First-principles data

Compound  Space group  System  lab value  Method  Remark  net spin moment [μ_B/atom]
tetragonal Co4Ir3Ti  I4/mmm  under 9 GPa  -  DFT-PBEsol  -  0.7
trigonal MnSe2  P-3m1  spiral magnetic structure, 120° turn angle  MnSe2 (P-3m1): saturation moment per atom = 1.3 μB (monolayer, film, approximate, MBE-grown on GaSe-seeded GaAs)  DFT (LDA)  -  0.0
tetragonal In3NiSc4  P4/mmm  AFM stacking of FM (110) layers  -  DFT-PBEsol  -  0.0
Ni6IrPt  P4/mmm  on the lattice of Rh6IrPt  -  DFT-PBEsol  -  0.7
tetragonal AlCFe2Ni  P4/mmm  -  -  PBEsol+SOC  -  0.4
rock-salt NNp  -  -  saturation moment per atom = 0.7 μB (NaCl type, extrapolated to 0 K)  r2SCAN+SOC  -  1.5
tetragonal Nb2PbTi  P42/mmc  -  -  PBEsol+SOC  -  0.1
orthorhombic Co5Ni3  Cmmm  uniaxially strained by +0.75% along [100]  -  SCAN+rVV10  doubtful: the run may have ended in a false, metastable or unconverged electronic or spin state  1.4
monoclinic Co2Ni3Pt2  C2/m  uniaxially strained by +0.8% along [010]  -  DFT-r2SCAN  -  1.0
hexagonal Cd2N4VW  P-6m2  -  -  DFT-PBEsol  -  0.1
monoclinic AuCoNa2O4  Pm  under biaxial strain of +2% in the (100) plane  -  MS1  -  0.0
Tl2CuNiCl6  P-3m1  -  -  DFT-PBEsol  -  0.1